DFT results

monoclinic HfO2, Cu–S defect pair (Cu_i–S_O), charge 0, spin 1/2, on the O site with 3 Hf at a mean 2.08 Å, about C1 symmetry, nucleus: S with 1 Cu at 2.20 Å and 3 Hf at 2.42 to 2.54 Å, part of the defect, 2.2 Å from the atom with the most spin by hybrid DFT (HSE06) (remark: this charge is never the stable one; the isotropic part lacks core polarization) => ³³S A-tensor eigenvalue with the smallest absolute value 1.44 MHz, ³³S principal hyperfine coupling constant of intermediate magnitude 1.84 MHz, ³³S principal hyperfine coupling constant of largest magnitude 3.89 MHz
β-Ga2O3 (C2/m, monoclinic), vacancy–S defect pair (V_O–S_O), charge +1, spin 1/2, on the O site with 3 Ga at a mean 1.91 Å and the O site with 3 Ga at a mean 1.91 Å, about C1 symmetry, nucleus: S with 3 Ga at 2.19 to 2.37 Å, part of the defect, 2.78 Å from the atom with the most spin by hybrid DFT (HSE06) (remark: this charge is never the stable one; the isotropic part lacks core polarization) => ³³S A-tensor eigenvalue with the smallest absolute value 55.1 MHz, ³³S principal hyperfine coupling constant of intermediate magnitude 55.7 MHz, ³³S principal hyperfine coupling constant of largest magnitude 73.4 MHz